Simulation summary

Within HSE06 hybrid DFT, Ag1 Cd1 Cu1 Ge1 Te4 in I-4 is found to have a formation energy of -0.3 eV/atom.

Within r2SCAN+SOC, Ag1 Cu2 Zn3 in P4/mmm is found to have a volume of 13 Å³/atom.

Cd1 Cu2 S4 Si1 in Pmn21 (+1.5% uniaxial strain along [010], other dimensions held) was studied in GW (G₀W₀@r2SCAN) (remark: doubtful: the differences between the cells may be largely numerical noise or rounding), where its calculated smallest direct gap equals 1.863 eV. In the lab, unstrained Cd1 Cu2 S4 Si1 (orthorhombic, Pmn21) shows a band gap of 2.45 eV.

Within DFT-LDA, As1 B1 Ca3 O3 in P63/mmc is found to have a formation energy of -2.6 eV/atom.